Computed values

α-cristobalite SiO2(101) with 4.9 single silanols per nm², band of the Si-O stretch of OH bonded to Si (mixed with the motion of the slab's own bonds; bend of OH bonded to Si; the lower in wavenumber of 2 such; 2 modes per cell) at the reacting site after the step Mg-O-H* + HfCl4 → Mg-O-HfCl3* + HCl (earlier: MgCp2 binds at O-H and loses Cp as CpH, then H2O replaces the grafted group's Cp with OH, releasing CpH), 1.6 nm² cell by r²SCAN+rVV10 (remark: the product may have lower forms) => mean internuclear distance r of the bonds taking part in the stretch 1.629 Å, longitudinal Cartesian force constant between the bonded atoms 26.5 eV/Å², relative weight of the specified vibration in the band 51 %